Computed values

With BLYP, we obtain for CaCrMoO₆ (space group Cm) (remark: doubtful: it includes the strain energy of another functional's geometry) a mixing energy relative to CaCr₂O₆ and CaMo₂O₆ in the C2/m structure of -25.27 meV per atom.